Computed values

At the PBE0-D3(BJ)//ωB97X-D3(BJ) level, the gas-phase ion-pair formation e⁻ + TeOBr → TeBr⁺ + O⁻ + e⁻ (remark: not checked against measurements) shows a thermodynamic threshold (T = 0 K) of 10.77 eV. According to B2GP-PLYP-D3(BJ)//ωB97X-D3(BJ), the gas-phase dissociative ionization e⁻ + BCl2(NEtMe) → BCl2 + NEtMe⁺ (rearranged) + 2 e⁻ (remark: not checked against measurements) has a thermodynamic threshold (T = 0 K) of 10.49 eV. At the B2GP-PLYP-D3(BJ)//ωB97X-D3(BJ) level, the gas-phase dissociative electron attachment e⁻ + PMe2(OtBu) → PMe2⁻ + OtBu (remark: not checked against measurements) shows a thermodynamic threshold (T = 0 K) of 3.15 eV. At the r2SCAN-D4//ωB97X-D3(BJ) level, the gas-phase dissociative ionization e⁻ + Sb(vinyl) → Sb + C2H3⁺ + 2 e⁻ (remark: not checked against measurements) shows a thermodynamic threshold (T = 0 K) of 11.16 eV. According to ωB97M-V//ωB97X-D3(BJ), the gas-phase dissociative electron attachment e⁻ + LaCl3(NCMe) → LaCl3⁻ + MeCN (NCMe: acetonitrile) (remark: not checked against measurements) has a thermodynamic threshold (T = 0 K) of -0.21 eV. At the B2GP-PLYP-D3(BJ)//ωB97X-D3(BJ) level, the gas-phase dissociative ionization e⁻ + GaMe(NEt2) → GaMe + NEt2⁺ (rearranged) + 2 e⁻ (remark: not checked against measurements) shows a thermodynamic threshold (T = 0 K) of 6.68 eV. According to CCSD(T)//ωB97X-D3(BJ), I⁻ formation from gas-phase PdI by electron attachment with loss of atomic Pd (remark: not checked against measurements; includes a large, rough spin-orbit shift) has a thermodynamic threshold (T = 0 K) of -0.90 eV. According to PBE0-D3(BJ)//ωB97X-D3(BJ), the gas-phase dissociative ionization e⁻ + MoCp(CO)(NO) → MoCp(CO)⁺ + NO + 2 e⁻ (remark: not checked against measurements) has a thermodynamic threshold (T = 0 K) of 9.74 eV.